Simulation summary

ordered AlP₀.₂₅As₀.₇₅ (Amm2, #38)
functional: PBE
formation energy: -0.5 eV/atom

Cd₄SSe₂Te (Pm, #6), -1.5% [010] uniaxial strain
functional: PBE
a-axis lattice constant: 7.226 Å
unit-cell parameter b: 4.348 Å
unit cell dimension c: 7.691 Å
ρ: 5.272 g/cc
mean nearest-neighbour distance: 2.647 Å
minimum first-shell distance around Te: 2.798 Å

In₂Sc₃Sr₃C₂ (P4̄m2, #115)
functional: r²SCAN
cell volume per atom: 25 Å3/atom

AlSc₂ (P6₃/mmc, #194), cell parameters taken from Sc₂In
functional: AM05
calculated energy band gap: 0.0 eV

Cr₃HfN₄ (Cmmm, #65), cell parameters taken from HfTi₃N₄
functional: PBE
total magnetic moment per atom: 1.1 μB/atom

BiFeSrPbO₆ (F4̄3m, #216)
functional: PBEsol
remark: not the ground state
total magnetic moment per atom: 0.3 μB/atom

InGaPSb (R3m), +3% uniaxial strain along [11-20]
functional: PBEsol
a-axis lattice constant: 4.201 Å
unit cell dimension c: 21.03 Å
ρ: 5.118 g/cc
mean nearest-neighbour distance: 2.543 Å
minimum first-shell distance around Ga: 2.494 Å
maximum first-shell bond length around gallium: 2.649 Å

NiPtCo₂Fe₄ (C2/m, #12)
functional: EAM (force field)
cell volume per atom: 12 Å3/atom

TiGdO₃ (Pm3̄m, #221)
functional: MACE-MPA-0 (machine-learned potential)
polycrystalline longitudinal sound velocity: 6.609 km/s
polycrystalline transverse sound velocity: 3.200 km/s
Debye temperature from elastic wave velocities: 467.5 K

AlB2-type HfB₂ (P6/mmm, #191)
functional: PBE
D(E) averaged from about 0.2 eV below to about 0.2 eV above EF: 0.102 states/eV per atom
modulus of rigidity (Hill average): 243.1 GPa
Hill Young's modulus EH: 552.5 GPa
c11: 598.0 GPa
c12: 69.55 GPa
c13: 124.6 GPa
experiment: shear modulus 228 GPa, Young's modulus 500 GPa (AlB2 type)

β-MnNi
functional: LDA
formation energy: 0.2 eV/atom

ZnSnO₂ (P3m1, #156)
functional: SevenNet-0 (machine-learned potential)
cell volume per atom: 16 Å3/atom